Simulation summary

crystal & space group & case & functional & remark & result \\
\hline
tin-doped Hf$_{0.5}$Zr$_{0.5}$O$_{2}$ in the polar Pca2_1 phase, Sn on 6.25% of cation sites & - & (001)-oriented film at 0% epitaxial strain, biaxial, one Hf$_{15}$Zr$_{15}$Sn$_{2}$O$_{64}$ special quasirandom structure, uniform switching through the t-phase & r²SCAN & the same calculation in r2SCAN+rVV10 missed its lab check; real films switch at far lower fields & forward-switching intrinsic E$_{c}$, from the steepest gradient of the energy–polarization path 14.8 MV/cm; theoretical intrinsic coercivity from the steepest slope of the polarization-reversal path, backward 14.4 MV/cm \\
monoclinic gallium oxide & - & Ti$_{Ga}$ defect, charge 0, spin 1/2, on the Ga site with 6 O at a mean 2.00 Å, about Cs symmetry, nucleus: Ti with 6 O at 1.96 to 2.14 Å, part of the defect and with the most spin & HSE & transition-metal guests' couplings missed their lab check; much of the isotropic part may be the PAW potential's error; the orbital term is left out, and may be large & isotropic hyperfine parameter a for ⁴⁷Ti 40.4 MHz \\
In-Ga-Zn oxide (amorphous, 3:2:1 metal atomic ratio) & - & In atom (neighbours O at 2.13, 2.15, 2.16, 2.20 and 2.22 Å; H at 1.88 Å; nearest metal Ga at 3.08 Å; 1.88 Å from the defect) at an O vacancy holding two H (charge +2; as one H on metal and a hydroxyl; the missing O was bonded to 2 In and 1 Ga; nearest metals In at 2.0 Å, In at 2.1 Å, Ga at 2.8 Å, Ga at 3.0 Å and Ga at 3.4 Å) & HSE06 ΔSCF on r²SCAN geometries & not checked against measurements; a learned potential made the glass; without the cell's charged background, about 0.2 eV higher per unit of positive charge & ΔBE(In 3d) relative to the In mean in the defect-free film -0.14 eV \\
the reactant complex of the gas-phase ligand exchange Ir(hfac)(CO)2 + AlCl3 → IrCl(CO)2 + Al(hfac)Cl2 & - & singlet; hfac: hexafluoroacetylacetonate & PBE0-D3(BJ)//ωB97X-D3(BJ) & not checked against measurements & enthalpy at 298 K with respect to the infinitely separated reactants -52.1 kJ mol⁻¹ \\
surface reaction Hf(CH$_{3}$)_ads → Hf(CH$_{2}$)_ads + H_ads on HfN(100), Hf/N termination & - & - & harmonic transition-state theory on RPBE//rev-vdW-DF2 & the barrier may be too low, as DFT didn't follow the whole path & log10 of the rate constant of the forward reaction in s⁻¹ at 200 °C 7.2; log10 of the rate constant of the forward reaction in s⁻¹ at 300 °C 8.1; log10 of the rate constant of the forward reaction in s⁻¹ at 400 °C 8.8; log10 of the backward rate constant in site⁻¹ s⁻¹ at 300 °C and unit coverages 4.9 \\
m-HfO$_{2}$($\bar{1}$11) (clean) & - & reaction TiCl3* → TiCl2* + Cl* (further dissociation; following TiCl4 → TiCl3* + Cl*; the grafted Ti is bonded to two O of the surface), slab model with a 1.31 nm² lateral cell & transition-state theory on RPBE//r²SCAN+rVV10 & not checked against measurements & log10 of the rate coefficient for crossing the barrier, in s⁻¹, at 100 °C 11.8; log10 of the rate coefficient for crossing the barrier, in s⁻¹, at 200 °C 11.9; log10 of the rate coefficient for crossing the barrier, in s⁻¹, at 300 °C 12.0; log10 of the rate coefficient for crossing the barrier, in s⁻¹, at 400 °C 12.1 \\
α-cristobalite SiO$_{2}$ (101) with silanol number α$_{OH}$ = 4.9 nm⁻² (single silanols) & - & C atom (bonded to 3 C and Sr; one of 10 alike) of intact adsorbed Sr(C5Me5)2, areal coverage of 0.61 per square nanometer & HSE06 ΔSCF on r²SCAN+rVV10 geometries & not checked against measurements; at best metastable, as a reacted form is lower & core-level C 1s binding-energy shift (relative to C bonded to 3 C and Sr in gaseous Sr(C5Me5)2) -0.70 eV \\
amorphous ternary oxide containing indium and gallium in a mole ratio of 1 to 1 & - & Ga atom (bonded to 5 O; 2.66 Å from the defect) at an O vacancy with one H 3.0 Å away (charge +1; as H on metal; the missing O was bonded to 2 In and 2 Ga; the metals nearest to the vacant site are In at 2.2 Å, Ga at 2.4 Å, Ga at 2.4 Å, In at 2.8 Å and Ga at 3.4 Å) & LAK on r²SCAN geometries & such values missed their lab check; a learned potential made the glass; the sign means little, as η is near 1 & ⁷¹Ga quadrupolar coupling constant C_Q 13.9 MHz \\
interstitial H in amorphous Ga-Zn-O with an Ga/Zn atomic ratio of 5/1 & - & simulation cell of 174 atoms, sample ID 6 & r²SCAN + transition-state theory & a learned potential made the glass; not checked against measurements & ratio of proton to deuteron diffusion coefficients at 100 °C 2.3; ratio of proton to deuteron diffusion coefficients at 200 °C 1.8; ratio of proton to deuteron diffusion coefficients at 300 °C 1.6; ratio of proton to deuteron diffusion coefficients at 400 °C 1.5 \\
gaseous SiCl(NH3) & - & name: amminechlorosilicon & binary-encounter-Bethe (BEB) theory on G0W0 levels//ωB97X-D3(BJ) & not checked against measurements & rate coefficient for ionization by electron impact (Maxwell–Boltzmann distribution, k_BT_e = 2 eV) 1.4e-15 m³/s; rate coefficient for ionization by electron impact (Maxwell–Boltzmann distribution, k_BT_e = 3 eV) 6.7e-15 m³/s; rate coefficient for ionization by electron impact (Maxwell–Boltzmann distribution, k_BT_e = 5 eV) 2.8e-14 m³/s; rate coefficient for ionization by electron impact (Maxwell–Boltzmann distribution, k_BT_e = 10 eV) 1.1e-13 m³/s \\
α-Al2O3 & R-3c & Os on Al's site, charge 0, spin 1/2, about C3 symmetry & DD-PBE0 on HSE06 geometries & - & total spin population on the Al atoms 0.01 electrons; total spin population on the O atoms 0.19 electrons; total spin population on the Os atoms 0.80 electrons \\
dissociation of adsorbed WOCl$_{4}$ into WOCl$_{3}$* and Cl* on Si-terminated WSi$_{2}$(112) (tetragonal phase) bearing 3.2 N(CH$_{3}$)$_{2}$ per nm² & - & slab area 1.24 × 10⁻¹⁴ cm² per cell & rev-vdW-DF2 & this method missed its lab check on clean surfaces' barriers; the layer rearranges into a higher form than its reference, and a lower one may exist; any barrier to entering the layer is left out & E$_{TS}$ relative to the gas-phase reactant -1.13 eV \\
gaseous GaCl2(OH2) & - & name: aquadichlorogallium & G0W0@ωB97X-D3(BJ)//ωB97X-D3(BJ) & not checked against measurements & binding energy of occupied level 7 counted down from the HOMO, degenerate levels counted once 12.3 eV; binding energy of occupied level 8 counted down from the HOMO, degenerate levels counted once 12.8 eV; binding energy of occupied level 9 counted down from the HOMO, degenerate levels counted once 13.6 eV; binding energy of occupied level 10 counted down from the HOMO, degenerate levels counted once 14.0 eV; binding energy of occupied level 11 counted down from the HOMO, degenerate levels counted once 15.7 eV; binding energy of occupied level 12 counted down from the HOMO, degenerate levels counted once 17.3 eV \\
BN & F-43m & Mg on B's site next to Si on B's site, charge +1, spin 1/2, about Cs symmetry, nucleus: N with 3 B at 1.53 to 1.54 Å and 1 Mg at 1.84 Å, with the most spin & HSE & - & atomic p spin population ρ$_{p}$ (PAW sphere) 0.361 electrons \\
Ge(100)-(2×1), with one H on each dimer atom & - & etch step (*Ge)GeBr3 + Br(g) → *Ge• + GeBr4(g) (Br• breaking the last Ge-Ge back bond; once the site has reacted with 2 HBr), 1.28 nm² cell & HSE06-D3(BJ)//r²SCAN+rVV10 & this method missed its lab check on barriers; a barrierless path may exist; its electronic state is in doubt; semilocal DFT tends to lower or remove radicals' barriers; without the halogen atom's spin-orbit coupling & energy of the transition state relative to the isolated reactants -0.36 eV \\
low-density non-crystalline InGaZnO$_{4}$ (mass density 4.75 g/cm³) & - & O atom (neighbours Ga at 1.86 Å (which has 4 O), Zn at 2.04 Å (4 O), Zn at 2.12 Å (4 O), In at 2.34 Å (6 O)), pristine, quenched model 8, 1 eV broadening, energies calibrated against the measured ZnO peak & r²SCAN with half a core hole & not checked against measurements; a learned potential made the glass & X-ray absorption cross-section σ at O K-edge peak 1 of 3 0.77 Mb; O K-edge XAS peak cross-section (peak 2 of 3) 1.29 Mb; O K-edge XANES intensity at the top of peak 3 of 3 (as a cross section) 0.59 Mb \\
bare wurtzite ZnO(10-10) & - & ordered monolayer of the amine C12H27N (R-NH2 → RNH2*, R = dodecyl), 2.98 molecules per nm², 1 per cell & rev-vdW-DF2 & this kind of calculation missed its lab check; such changes were mostly too negative & ΔΦ (vacuum level shift, no band bending) -2.04 eV \\
gas-phase abstraction reaction of H atoms with Ta(CH$_{3}$O)$_{5}$ to give Ta(CH$_{3}$O)$_{4}$(HCHO) and H$_{2}$ & - & - & ωB97X-D3(BJ) & - & q_Ta (Hirshfeld, product 1) 0.88 e; new H-H bond length (product 2) 0.76 angstrom; Mayer BO (new H-H bond, product 2) 1.00 \\
H interstitial near the interface of a-SiO$_{2}$ and the (010) face of β-phase Ga$_{2}$O$_{3}$ & - & 0.0 Å into the β-Ga2O3 from interface 2, bonded to 1 O at charge +1, bonded to 1 Ga at charge -1, Fermi level at the VBM of β-Ga2O3, against H2 molecules & HSE & one site in one model; the H stays a proton, with its electrons on the stack's own atoms; not checked against measurements & defect formation energy in charge state 0 -0.59 eV \\
Cu(P(CH3)3)Cp adsorbed on Al-terminated θ-CuAl2(001) precovered with 6.0 C2H5 per nm² & - & slab area 1.83 × 10⁻¹⁴ cm² per cell & RPBE//rev-vdW-DF2 & the search may have missed a lower arrangement of the layer; a rough estimate, and no saddle; the path's top lies elsewhere & penetration energy of the molecule through the preadsorbed layer vs. gas phase 4.23 eV \\
monoclinic ZrO2 & P21/c & Cl on O's site next to interstitial H, charge -1, spin 1/2, on the O site with 3 Zr at a mean 2.09 Å, about C1 symmetry, nucleus: O with 4 Zr at 2.12 to 2.27 Å, 2.12 Å from the atom with the most spin & PBEsol on HSE06 geometries & - & a$_{iso}$(¹⁷O) 2.08 MHz; ¹⁷O anisotropic hfi parameter (A∥ − a)/2 -5.30 MHz; electric quadrupole interaction constant eQV_zz/h of O-17 -0.40 MHz; integrated spin magnetization in the atom's Voronoi volume 0.057 electrons \\
amorphous In-Ga oxide (In:Ga = 1:5) & - & O atom (bonded to 3 Ga; 3.27 Å from the defect) at interstitial H (charge +1; as a hydroxyl; nearest metals Ga at 2.5 Å, In at 2.6 Å, Ga at 2.6 Å, Ga at 2.7 Å and In at 2.8 Å) & HSE06 on r²SCAN geometries & such values missed their lab check; a learned potential made the glass & NQCC C_Q for ¹⁷O 5.08 MHz \\
In-Ga-Zn oxide (amorphous, 3:1:1 metal atomic ratio) & - & O atom (bonded to 3 In and 1 Ga; 2.60 Å from the defect) at an O vacancy with one H 2.8 Å away (charge -1; as H on metal; the missing O was bonded to 3 In and 1 Ga; the metals nearest to the vacant site are Ga at 1.4 Å, In at 2.0 Å, In at 2.5 Å, In at 3.6 Å and Ga at 3.9 Å) & r²SCAN & such values missed their lab check; a learned potential made the glass; metals trap two of the electrons, and in HSE06 such forms are almost never as stable as charge +1 & NQCC C_Q for ¹⁷O -2.78 MHz; electric field gradient asymmetry parameter 0.45 \\
amorphous ternary oxide containing indium and zinc in a mole ratio of 2 to 1 & - & In atom (bonded to 5 O; to 6 O without the defect; 2.46 Å from the defect) at an O vacancy holding one H (charge +1; as H on metal; the missing O was bonded to 3 In and 1 Zn; nearest metals In at 2.1 Å, In at 2.2 Å, In at 2.5 Å, Zn at 2.7 Å and In at 3.6 Å) & LAK on r²SCAN geometries & such values missed their lab check, which had only other elements; a learned potential made the glass; includes a lasting rearrangement of the glass; the sign means little, as η is near 1 & ¹¹⁵In C_Q -200 MHz \\
amorphous ternary oxide containing gallium and zinc in a mole ratio of 1 to 2 & - & Ga atom (neighbours O at 1.80, 1.83, 1.88 and 1.93 Å; nearest metal Zn at 2.85 Å; 6.35 Å from the defect) at an O vacancy holding one H (charge 0; as H on metal; the missing O was bonded to 1 Ga and 3 Zn; nearest metals Ga at 1.7 Å, Zn at 2.0 Å, Zn at 2.8 Å, Zn at 3.1 Å and Ga at 3.5 Å) & HSE06 on r²SCAN geometries & a learned potential made the glass; the structure isn't a minimum in HSE06; it may ionize in a larger cell; this form is never the stable one in HSE06 & s-channel spin population in the atom's projector augmented-wave sphere 0.004 electrons; p-electron spin moment of the atom within its PAW sphere 0.000 electrons; d component of the site-projected spin magnetisation (PAW sphere) 0.001 electrons \\
an O vacancy in amorphous In-Ga-Zn oxide (In:Ga:Zn = 3:1:2) & - & - & HISS & a learned potential made the glass; not checked against measurements; only 10 of 28 sites gave a value; in r2SCAN it would probably ionise first at most sites; a larger cell would probably lower r2SCAN's barrier at most sites & site-to-site spread (SD) of the lowest single-jump vacancy barrier, q = 0 0.38 eV \\
zinc-blende SiGe & F-43m & Sb on Si's site next to interstitial F, an ordered alloy, charge 0, atom: Ge with 3 Si at 2.39 to 2.41 Å, 1 Sb at 2.63 Å and 1 F at 3.06 Å, 2.6 Å from the defect & r²SCAN ΔSCF & such values missed their lab check; one k-point can split like atoms by about 0.3 eV & ΔBE(Ge 2p) vs. defect-free bulk 0.20 eV; Ge 2p initial-state CLS vs. defect-free bulk 0.24 eV; final-state contribution to the Ge 2p core-level shift relative to the perfect crystal -0.04 eV \\
gaseous VOF & - & name: fluorooxovanadium & binary-encounter-Bethe (BEB) theory on G0W0 levels//ωB97X-D3(BJ) & not checked against measurements & σ$_{ion}$ (total, electron impact, 70 eV) 6.61 Å²; σ$_{ion}$ (total, electron impact, 100 eV) 6.86 Å²; σ$_{ion}$ (total, electron impact, 200 eV) 6.09 Å²; σ$_{ion}$ (total, electron impact, 500 eV) 3.94 Å²; σ$_{ion}$ (total, electron impact, 1000 eV) 2.49 Å² \\
the reaction NiCp2* → Ni(Cp)* + (Cp)* on Ni/Si-terminated NiSi(010) (axes b < a < c) & - & - & rev-vdW-DF2 & this method puts whole depositions too far uphill & reaction energy relative to isolated adsorbed species, without coadsorbate interactions -2.62 eV \\
gaseous YCl3(C2H4) & - & name: trichloro(ethylene)yttrium & binary-encounter-Bethe (BEB) theory on G0W0 levels//ωB97X-D3(BJ) & not checked against measurements & σ$_{ion}$ (total, electron impact, 100 eV) 19.0 Å²; σ$_{ion}$ (total, electron impact, 200 eV) 14.7 Å²; σ$_{ion}$ (total, electron impact, 500 eV) 8.44 Å²; σ$_{ion}$ (total, electron impact, 1000 eV) 5.07 Å² \\
the gas-phase protolysis Pt(CH3)(cod)Cl + HCl → Pt(cod)Cl2 + CH4 & - & cod: 1,5-cyclooctadiene & ωB97X-D3(BJ) & - & r(Pt–C) of the reacting bond in the first reactant 2.04 angstrom; Mayer's bond order for the reacting platinum-carbon bond in the first-listed reactant 0.92; Pt Hirshfeld charge (first reactant) 0.39 e; d(H–Cl) of the reacting bond in the second reactant 1.28 angstrom; MBO(H–Cl) for the reacting bond in the second reactant 0.99 \\
4H-silicon carbide & - & Nb$_{Si}$ defect, 4H polytype, charge 0, spin 1/2, on the quasi-cubic site of Si, about C1 symmetry, nucleus: Si with 4 C at 1.85 to 1.89 Å, 3.16 Å from the atom with the most spin & r²SCAN on HSE06 geometries & not fully relaxed; the isotropic part lacks core polarization & ²⁹Si a$_{iso}$ -54.8 MHz; anisotropic ²⁹Si hyperfine constant b (A∥ = a + 2b) -2.47 MHz \\